{"compound": "a-SiO2 (4.1 OH/nm²)", "system": "HfCl4 adsorbed on a full inhibitor layer of (dimethylamino)dimethyl(octyl)silane (bound by SiMe2(nOct)(NMe2) + H* → SiC10H23* + C2H7N; 2.8 per nm²), less one molecule per cell,, 1.45 nm² cell", "method": "transition-state theory on rev-vdW-DF2//r²SCAN+rVV10", "remark": "not checked against measurements; one patch of a glass that a learned potential made; the reference layer relaxed to a lower form; the slab has a lower form; with estimated vibrations", "Arrhenius activation energy of molecular desorption (250 °C) [eV]": 0.72, "log10 of the rate constant of molecular desorption in s⁻¹ (150 °C)": 8.8, "log10 of the rate constant of molecular desorption in s⁻¹ (250 °C)": 10.5, "log10 of the rate constant of molecular desorption in s⁻¹ (350 °C)": 11.6}
{"compound": "hydroxylated m-HfO2(-111) (2.3 terminal OH/nm², 2.3 bridging OH/nm²)", "system": "MoCl5 adsorbed, 1.31 nm² cell", "method": "transition-state theory on ωB97M-V//r²SCAN+rVV10", "remark": "not checked against measurements; includes a rearrangement of the surface", "Arrhenius activation energy of molecular desorption (250 °C) [eV]": 3.29, "log10 of the rate constant of molecular desorption in s⁻¹ (150 °C)": -21.8, "log10 of the rate constant of molecular desorption in s⁻¹ (250 °C)": -14.3, "log10 of the rate constant of molecular desorption in s⁻¹ (350 °C)": -9.2, "log10 of the rate constant of molecular desorption in s⁻¹ (450 °C)": -5.5}
{"compound": "pristine Ru(0001)", "system": "tricarbonyl(trimethylenemethane)ruthenium adsorbed on a full inhibitor layer of phenylphosphonic acid (bound by PhPO3H2 → PC6H6O3* + ½ H2; 1.9 per nm²), less one molecule per cell,, 1.57 nm² cell", "method": "transition-state theory on r²SCAN+rVV10", "remark": "not checked against measurements; with estimated vibrations", "Arrhenius activation energy of molecular desorption (250 °C) [eV]": 3.97, "log10 of the prefactor of molecular desorption in s⁻¹ (250 °C)": 18.2, "log10 of the rate constant of molecular desorption in s⁻¹ (150 °C)": -29.1, "log10 of the rate constant of molecular desorption in s⁻¹ (250 °C)": -20.0, "log10 of the rate constant of molecular desorption in s⁻¹ (350 °C)": -13.9}
{"compound": "clean TiN(100) surface", "system": "MoCl5 adsorbed on a full inhibitor layer of benzaldehyde (bound by benzaldehyde → benzaldehyde*; 2.2 per nm²), less one molecule per cell,, 1.78 nm² cell", "method": "transition-state theory on rev-vdW-DF2//r²SCAN+rVV10", "remark": "not checked against measurements; its electronic state is in doubt; the inhibitors move aside, over an unknown barrier; with estimated vibrations", "Arrhenius activation energy of molecular desorption (400 °C) [eV]": 4.91, "log10 of the rate constant of molecular desorption in s⁻¹ (250 °C)": -28.1, "log10 of the rate constant of molecular desorption in s⁻¹ (400 °C)": -17.5, "log10 of the rate constant of molecular desorption in s⁻¹ (550 °C)": -10.8}
{"compound": "pristine W(110)", "system": "MoCl5 adsorbed on a full inhibitor layer of (dimethylamino)dimethyl(3,3,3-trifluoropropyl)silane (bound by SiMe2(C2H4CF3)(NMe2) → SiC6H13NF3* + CH3*; 1.3 per nm²), 1.48 nm² cell", "method": "transition-state theory on r²SCAN+rVV10", "remark": "not checked against measurements; the inhibitors move aside, over an unknown barrier; with estimated vibrations", "Arrhenius activation energy of molecular desorption (400 °C) [eV]": 5.85, "log10 of the prefactor of molecular desorption in s⁻¹ (400 °C)": 18.7, "log10 of the rate constant of molecular desorption in s⁻¹ (250 °C)": -37.7, "log10 of the rate constant of molecular desorption in s⁻¹ (400 °C)": -25.1, "log10 of the rate constant of molecular desorption in s⁻¹ (550 °C)": -17.2}